Calculated properties

CuZnS₄ (copper zinc sulfide) in P2₁/c, (001) face, 11.9 Å film by DFT (PBEsol) => work function 5.14 eV